First-principles data

At the r2SCAN+rVV10 level, boron at the phosphorus position (9-fold site) in hexagonal Mn<sub>3</sub>P<sub>4</sub>Ru<sub>3</sub>Zn (space group P-6m2) (1 in 12) shows a substitution energy E<sub>sub</sub> of 0.71 eV.